Calculated properties

With DD-RSH-CAM, we obtain for VOBr3 in Aem2 a calculated band gap of 4.49 eV.
Calculations on Pb6Se5Te in P-3m1 with rMS-RPBEl (remark: doubtful) yield a mean electron mass of 0.14 electron masses.